Computed values

WC predicts that MnCdTe2 (space group Cm) has a total magnetic moment per atom of 0.0 μB/atom.

GGA-PBEsol predicts that CoNiAl2 (space group R3m) (remark: doubtful) has a total magnetic moment per atom of 0.3 μB/atom.

r²SCAN predicts that La3CrPbO8 (space group Cmcm) has a total magnetic moment per atom of 0.1 μB/atom.

revPBE predicts that NbRuO4 (space group Cmmm) (ε_biax = +0.8% in the (100) plane) has a total magnetic moment per atom of 0.1 μB/atom.

GGA-PBE predicts that InCuPdCo (space group F-43m) (pressurized to 4 GPa) has a total magnetic moment per atom of 0.4 μB/atom.

DFT-LDA predicts that a two-dimensional crystal of TiBr3 (under an in-plane biaxial strain of +0.75%) has a total magnetic moment per atom of 0.2 μB/atom.

PBE+U gives Cs2CrV4O13 (space group Cm) a total magnetic moment per atom of 0.1 μB/atom.

GGA-PBEsol gives MnTe (space group Fm-3m) (spins antiparallel between neighbouring (001) planes) a total magnetic moment per atom of 0.0 μB/atom.

r²SCAN predicts that Rh3CaSrO8 (space group R3m) has a total magnetic moment per atom of 0.1 μB/atom.

GGA-PBE gives HfNiLa2O6 (space group P4/mmm) (remark: doubtful) a total magnetic moment per atom of 0.1 μB/atom.

GGA-PBE gives Lu2Fe2In (space group P4/mbm) a total magnetic moment per atom of 0.6 μB/atom.

r²SCAN gives PdFe7B4 (space group Amm2) (pressurized to 2.5 GPa) a total magnetic moment per atom of 1.4 μB/atom.